At the harmonic transition-state theory on RPBE//rev-vdW-DF2 level, the reaction AlHI* → AlI* + H* on Al-terminated D023-ZrAl3(110) shows a log10 of the forward rate constant in s⁻¹ (200 °C) of 11.0, a log10 of the forward rate constant in s⁻¹ (300 °C) of 11.4, a log10 of the forward rate constant in s⁻¹ (400 °C) of 11.8 and a log10 of the backward rate constant in s⁻¹ (300 °C, per site at unit coverages) of 11.8.
According to r2SCAN on HSE06 geometries, Be on B's site next to Mg on B's site in BN [F-43m] (charge -1, spin 1/2, about Cs symmetry, nucleus: N with 4 B at 1.54 to 1.57 Å, 2.31 Å from the atom with the most spin, mean of 2 alike) (remark: in a test radical the isotropic part was over 25% off the all-electron value) has an isotropic ¹⁴N hyperfine coupling a of 7.47 MHz and an axial ¹⁴N hyperfine coupling b (A∥ = a + 2b) of 3.71 MHz.
At the r2SCAN meta-GGA level, Mg on Zn's site at the S core of the 30° Shockley partial in ZnS [F-43m] (Burgers vector 1/6⟨112⟩, line along ⟨110⟩, glide plane (111), core structure: glide set, unreconstructed, one defect per 15.2 Å of line) (remark: this method missed its lab check in Si) shows a binding energy to the dislocation (positive if they attract, charge 0) of 0.19 eV.
According to LDA on r2SCAN+rVV10 geometries, a shorted capacitor of tetragonal (P4mm) PbTiO3 (001) between RuO2-ended SrRuO3(001) electrodes (17 cation planes thick, ending in PbO, cubic perovskite SrRuO3 strained to fit the film, abrupt single-domain model, with La in place of all the outermost cations at its top interface, polarized away from the top interface, reached by spontaneous reversal from the opposite polarity) (remark: the same calculation in HSE06 missed its lab check; sensitive to spin; carriers spilled into the film in r2SCAN+rVV10, so barriers and fields reflect a pinned band edge, not the interface) has an electron barrier (interface that the polarization points away from) of 0.45 eV, an electron barrier (interface that the polarization points toward) of -0.15 eV, a hole barrier (interface that the polarization points away from) of 1.16 eV and a hole barrier (interface that the polarization points toward) of 1.76 eV.
According to rev-vdW-DF2 on r2SCAN+rVV10 geometries, one Cl atom on free-standing graphene with a six-atom hole (one ring) (remark: barely checked against measurements; a lower site may be missing) has a binding energy (at its deepest site, against the free atom, positive if bound) of 4.55 eV, an energy relative to ½ Cl2 (at its deepest site) of -3.13 eV and an energy relative to an adatom on the pristine sheet (at its deepest site) of -3.48 eV.
At the r2SCAN meta-GGA level, an added Sn atom in a-La<sub>2</sub>O<sub>3</sub> (q = +2 e, averaged over the simulation cells) (remark: a learned potential made the glass; a saddle is unconfirmed) shows a Bader charge of Sn (at the transition state of migration) of 1.24 e, a net spin moment (at the transition state of migration) of 0.0 μB, a distance from Sn to its nearest atom (at the transition state of migration) of 2.01 Å and a strain energy of the glass (at the transition state of migration) of 5.47 eV.
At the B3LYP-D4/C-PCM level, the first transition state in the aqueous cleavage of the Si-N bond of Si(NHSiH3)(NH2)2-NH2 (a cluster model of silicon nitride) by H2F3⁻ (3 further explicit waters, etchant at 1 mol/L, associative path; at this point: Si-F forms) shows a Si-N distance (bond to the leaving group) of 1.723 Å, a magnitude of the imaginary frequency of 115 cm-1, a Si-F distance (forming bond) of 2.365 Å and an angle between the forming bond and the bond to the leaving group of 178 degrees.
At the rev-vdW-DF2 level, the elementary step CO* → C* + O* on a NiSi(111) slab exposing both Ni and Si and precovered with 8.6 CO/nm² (slab area 1.16 × 10⁻¹⁴ cm² per cell) (remark: this method missed its lab check on clean surfaces' barriers; the barrier may be far too high, as the path may not begin at the reactant's lowest pose; the surface itself rearranges; the layer rearranges into a higher form than its reference, and a lower one may exist) shows an energy of the transition state relative to the gas-phase reactant of 0.96 eV and an energy of the transition state less that on the clean surface, both relative to the gas of 1.02 eV.
According to r2SCAN+rVV10, the reaction AlCl3* + PEt3(g) → AlCl3(PEt3)* at a top Al atom (originally bonded to 3 O) on clean α-Al<sub>2</sub>O<sub>3</sub>(0001) (periodic surface cell, 1.37 nm² in area) (remark: not checked against measurements; a state may be metastable) has a reaction energy of the ligand's uptake of 0.95 eV.
According to RPBE//rev-vdW-DF2, the reaction Al(N(CH3)2)2(acac)* → Al(N(CH3)2)(acac)* + N(CH3)2* on Al-terminated Ni2Al3(10-11) (acac: acetylacetonate) (remark: this method puts whole depositions too far uphill) has a reaction energy (each species adsorbed separately) of -0.41 eV.
At the HSE06 hybrid DFT level, the N<sub>O</sub>-N<sub>O</sub> complex in cubic Y<sub>2</sub>O<sub>3</sub> [Ia-3, No. 206] (charge +3, spin 1/2, about C1 symmetry, nucleus: O with 4 Y at 2.28 to 2.31 Å, 3.66 Å from the atom with the most spin) shows an isotropic ¹⁷O hyperfine coupling a of -3.83 MHz, an axial ¹⁷O hyperfine coupling b (A∥ = a + 2b) of -2.45 MHz, a quadrupole coupling eQVzz/h of ¹⁷O of 0.91 MHz, a field-gradient asymmetry η of 0.76, a net spin on the atom (in its Voronoi cell) of 0.014 electrons and a net s spin on the atom (in its PAW sphere) of 0.001 electrons.
According to DD-PBE0 on HSE06 geometries, the point defect Ni<sub>Al</sub> in AlN (charge -1, spin 1, about Cs symmetry, nucleus: N with 3 Al at 1.85 Å and 1 Ni at 2.03 Å, 2.03 Å from the atom with the most spin) has an isotropic ¹⁴N hyperfine coupling a of 7.36 MHz, an axial ¹⁴N hyperfine coupling b (A∥ = a + 2b) of 1.88 MHz, a quadrupole coupling eQVzz/h of ¹⁴N of 0.63 MHz and a net spin on the atom (in its Voronoi cell) of 0.064 electrons.
According to r2SCAN meta-GGA, an O atom (bonded to 1 In and 2 Zn; 3.13 Å from the defect) at interstitial H (charge -1; as a hydroxyl; nearest metals Ga at 2.3 Å, In at 2.7 Å, In at 2.8 Å, In at 3.1 Å and Ga at 3.2 Å) in In-Ga-Zn oxide (amorphous, 2:3:1 metal atomic ratio) (remark: not checked against measurements; a learned potential made the glass; it may ionize in a larger cell; metals trap two of the electrons, and in HSE06 such forms are almost never as stable as charge +1; without the cell's charged background, about 0.2 eV higher per unit of positive charge; with the core hole its sign may differ) has an initial-state O 1s binding-energy shift (relative to its element's mean in the defect-free film) of -0.44 eV and an initial-state O 1s binding-energy shift (relative to the same atom without the defect) of -0.14 eV.
At the r2SCAN-D4/SMD//B3LYP-D4 level, the NH<sub>3</sub>-facilitated reaction of water with SiF<sub>3</sub>-H that breaks the Si–H bond in aqueous solution (1 M etchant, 3 more waters treated explicitly, associative channel) (remark: this method missed its lab check; no saddle was found, so a constrained structure stands in for it; in ωB97M-V/SMD it lies below a neighboring minimum, so is no barrier from that side) shows a Gibbs energy of the first transition state relative to the separated reactants (Si-O forms and 2 H transfers, 25 °C) of 29.3 kJ/mol.
According to r2SCAN ΔSCF on r2SCAN+rVV10 geometries, a surface Ti atom (bonded to 8 Si, and to N of the adsorbate; 0.1 Å above the adsorbate-free surface's top heavy atom; one of 2 alike) beside reacted TiCp(NMe2)3 (split into C6H18N3Ti (on Si and Ti) and C5H5 (on Ti)) on bare TiSi<sub>2</sub> (001) substrate (C54 phase) (adsorption density 0.64 nm⁻²) (remark: its lab check passed, but had no case like this; the thin slab distorts; the surface is metastable, as it has a lower form; other products may be lower) has a core-level Ti 2p3/2 binding-energy shift (relative to the substrate's own line) of 0.74 eV, an initial-state part of the Ti 2p3/2 shift (relative to the substrate's own line) of 1.07 eV and a final-state (screening) part of the Ti 2p3/2 shift (relative to the substrate's own line) of -0.33 eV.
At the ωB97M-V/SMD//B3LYP-D4 level, the first intermediate in the aqueous cleavage of the Si-O bond of Si(OH)3-OH by H3PO4 (6 further explicit waters, etchant at 1 mol/L, associative path; at this point: adduct) shows a Si-O Wiberg bond order (bond to the leaving group) of 0.67, an intrinsic atomic orbital charge on the central Si of 1.87 e and an intrinsic atomic orbital charge on the leaving O of -0.88 e.
At the r2SCAN+rVV10 level, the reaction Si-CH3 + H2S → Si-SH + CH4 of one molecule with one Si-CH3 bond in organosilicate glass (SiCOH) with one methyl group to each Si (modelled as Si22C22O33H66) (at one 1.84 Å bond picked as typical, with the attacked Si bonded to O at 1.63, O at 1.63, O at 1.63 and C at 1.84 Å, and the leaving C to 3 H and 1 Si at angles of 111°, 111° and 111° to the bond, in the product) (remark: the glass is a bond-switching model) shows a distance from the attacked Si to the molecule's S of 2.12 Å.
According to r2SCAN meta-GGA, Ta-doped In<sub>2</sub>O<sub>3</sub> (Ia-3, 4.8×10²⁰ cm⁻³, 1.56% of In sites substituted) (periodic neutral impurity centers of point group 2, first coordination shell of 6 O, pristine r2SCAN lattice vectors, non-SOC calculation) (remark: not checked against measurements; another form is close in energy, and other methods may prefer it) has a dopant scattering potential for electrons (rms matrix element times cell volume, between states 0.54 Å⁻¹ apart and 0.99 eV from the band edge) of 47 eV Å³.
According to DD-PBE0 on HSE06 geometries, a complex of substitutional vanadium on the Si site and substitutional P on the Si site in 4H-SiC (4H polytype, charge +1, spin 1/2, on the quasi-cubic site of Si and the quasi-cubic site of Si, about C1 symmetry, nucleus: V with 4 C at 1.95 to 2.00 Å, part of the defect and with the most spin) (remark: not checked against measurements) has a quadrupole coupling eQVzz/h of ⁵¹V of -5.74 MHz.
At the one-shot HSE06 on r2SCAN+rVV10 orbitals and geometries level, an unsupported 4-cation-layer slab model of the rutile (P42/mnm) TiO<sub>2</sub> (110) surface (2×1, N-substituted faces, 1 × (2 N in place of 3 O) on each side per 38 Å² cell) (remark: not checked against measurements; one-shot gaps come out too wide in this compound; the k-mesh can miss a band edge) shows an electron affinity (mean of both faces) of 3.46 eV and a theoretical band gap (counting any surface states) of 3.72 eV.
At the PBEsol ΔSCF on HSE06 geometries level, an O atom (bonded to 3 Zr at 2.02 to 2.28 Å; 4.1 Å from the defect's centre; 5.0 Å into the amorphous ZrO2 from the other interface) at interstitial H (charge -1; 5.2 Å into the amorphous ZrO2 from the interface) in a stack of amorphous ZrO2 on amorphous Al2O3 (remark: atoms' shifts narrowly missed their lab check; one small model of the interface; includes a wider rearrangement of the stack) shows a core-level O 1s binding-energy shift (relative to the mean line inside the amorphous ZrO2 without the defect) of -0.22 eV, an initial-state part of the O 1s shift (relative to the mean line inside the amorphous ZrO2 without the defect) of -0.20 eV and a final-state (screening) part of the O 1s shift (relative to the mean line inside the amorphous ZrO2 without the defect) of -0.02 eV.
According to HSE06 + one-dimensional multiphonon theory, the point defect V<sub>O</sub> in wurtzite BeO [P6<sub>3</sub>mc, No. 186] (total magnetic moment 0 μB for q = 0 and 1 μB for q = -1) (remark: one charge is never the lowest (negative U); the carrier changes its orbital on the way; from an extrapolated curve; such values missed their lab check badly, and real capture can be far faster) has a direct multiphonon capture cross-section at 300 K (electron capture at charge 0) of 4.5e-17 cm², a direct multiphonon capture cross-section at 150 K (electron capture at charge 0) of 6.3e-17 cm², a direct multiphonon capture cross-section at 450 K (electron capture at charge 0) of 3.7e-17 cm², a direct multiphonon capture coefficient at 300 K (electron capture at charge 0) of 6.9e-10 cm³/s and an activation energy of the capture cross-section near 300 K (electron capture at charge 0) of -0.01 eV.
At the ωB97M-V//r2SCAN+rVV10 level, the reaction Hf* + Cl* + CF3COOH(g) → Hf(CF3COO)* + HCl(g) at a top Hf atom (originally bonded to 4 O and 3 Cl) on chlorinated monoclinic HfO<sub>2</sub>(-111) surface at a Cl coverage of 9.2 nm⁻² (periodic surface cell, 1.31 nm² in area) (remark: not checked against measurements; includes the strain of a crowded layer; may include a rearrangement of the surface) shows a reaction energy of the ligand's uptake of -0.76 eV.
At the HSE06 hybrid DFT level, the V<sub>Ge</sub>-P<sub>Ge</sub> complex in Ge (at the measured lattice, charge 0, spin 1/2, about Cs symmetry, nucleus: Ge with 3 Ge at 2.47 to 2.56 Å, 3.51 Å from the atom with the most spin, mean of 2 alike) (remark: probably depends on the cell's size; sensitive to the k-mesh) shows a net spin on the atom (in its Voronoi cell) of 0.042 electrons, a net s spin on the atom (in its PAW sphere) of 0.009 electrons, a net p spin on the atom (in its PAW sphere) of 0.013 electrons and a net d spin on the atom (in its PAW sphere) of 0.002 electrons.
According to HSE06 hybrid DFT, an Al vacancy near the pseudomorphic Al<sub>0.25</sub>Ga<sub>0.75</sub>N/GaN(0001) interface (4.2 Å into the Al0.25Ga0.75N from interface 1, the Ga face, (0001), of GaN against Al0.25Ga0.75N, at a site bonded to 4 N, Fermi level at the VBM of GaN, against fcc Al) (remark: one site in one model; a broken-symmetry spin state; a hybrid's energy for a metal is a doubtful reference; not checked against measurements) has a formation energy (charge +1) of 8.97 eV.
At the PBE0-D3(BJ)//ωB97X-D3(BJ) level, the bimolecular gas-phase exchange VOCl<sub>3</sub> + SiH<sub>2</sub>Cl<sub>2</sub> → VH(O)Cl<sub>2</sub> + SiHCl<sub>3</sub> (remark: not checked against measurements) shows a reaction enthalpy at 298 K of 41.3 kJ/mol.
At the PBEsol on rescaled r2SCAN geometries level, a self-supporting film (orientation (101), thickness 0.59 nm) of MoSi<sub>2</sub> [I4/mmm, No. 139] (atomic layers: 6, termination: Si on Mo (both surfaces), as-cut outer layer spacing: 0.99 Å, adsorbate: N (ordered, top surface), coverage: 7.4 atoms/nm²) (remark: this method missed its lab check on elements' work functions; partly reconstructed from the ideal cut) shows a work function (mean of the top and bottom faces) of 4.82 eV.
At the r2SCAN meta-GGA level, an O atom (bonded to 2 Ga and 1 Zn; 3.91 Å from the defect) at an O vacancy holding one H (charge -1; as H on metal; the missing O was bonded to 3 Ga; nearest metals Ga at 1.5 Å, Ga at 1.7 Å, Ga at 2.1 Å, Zn at 3.6 Å and Ga at 3.6 Å) in a-GaZnO (Ga:Zn = 2:1) (remark: not checked against measurements; a learned potential made the glass; metals trap two of the electrons; without the cell's charged background, about 0.2 eV higher per unit of positive charge; with the core hole its sign may differ) shows an initial-state O 1s binding-energy shift (relative to its element's mean in the defect-free film) of -0.23 eV and an initial-state O 1s binding-energy shift (relative to the same atom without the defect) of -0.01 eV.
According to transition-state theory on HSE06-D3(BJ)//r2SCAN+rVV10, the ligand transfer F* + AlCl(CH3)2 → Cl* + AlF(CH3)2, which hands Cl to a top Sn atom (originally bonded to 6 F) on SnF<sub>4</sub>(001) (periodic surface cell, 1.65 nm² in area) (remark: r2SCAN+rVV10 missed its lab check on barriers; a higher saddle may lie on the way; the products lie above the transition state) has a log10 of the rate constant of crossing the barrier in s⁻¹ (from the adsorbed state, 150 °C) of 8.6, a log10 of the rate constant of crossing the barrier in s⁻¹ (from the adsorbed state, 250 °C) of 9.3 and a log10 of the rate constant of crossing the barrier in s⁻¹ (from the adsorbed state, 350 °C) of 9.8.
According to r2SCAN meta-GGA, substitutional hydrogen on an oxygen site, H_O, in amorphous indium gallium magnesium oxide (In:Ga:Mg = 1:1:1) (one H–In bond (1.80 Å) and one H–Mg bond (2.36 Å), first O neighbour of H at 2.68 Å, defect in the +1 charge state) (remark: a learned potential made the glass; this method's wavenumbers just missed their lab check) has a highest harmonic wavenumber of H of 1520 cm-1 and a Bader charge of H of -0.49 e.
At the r2SCAN + T-matrix and Boltzmann transport level, Sb on Mg's site in MgO [Fm-3m] (charge -1, no free-carrier scattering, 1e20 defects/cm³) (remark: this method missed its lab check on dopants that give free carriers; the defect's scattering is probably a little low) shows a mean phonon-defect scattering rate from the force-constant change alone (2 THz) of 120 ns⁻¹, a mean phonon-defect scattering rate from the force-constant change alone (3 THz) of 710 ns⁻¹, a mean phonon-defect scattering rate from the force-constant change alone (4 THz) of 490 ns⁻¹, a mean phonon-defect scattering rate from the force-constant change alone (6 THz) of 340 ns⁻¹, a mean phonon-defect scattering rate from the force-constant change alone (8 THz) of 250 ns⁻¹ and a mean phonon-defect scattering rate from the force-constant change alone (12 THz) of 280 ns⁻¹.
At the r2SCAN meta-GGA level, an In atom (neighbours O at 2.07, 2.08, 2.09 and 2.13 Å; nearest metal Zn at 3.22 Å; 2.43 Å from the defect) at an O vacancy (charge +2; the missing O was bonded to 3 In; nearest metals In at 2.4 Å, In at 2.5 Å, Zn at 2.8 Å, In at 3.2 Å and In at 3.4 Å) in a-InZnO (In:Zn = 2:1) (remark: such values missed their lab check, which had only other elements; a learned potential made the glass; the sign means little, as η is near 1) shows a quadrupole coupling C_Q of ¹¹⁵In of 136 MHz and a field-gradient asymmetry η of 0.90.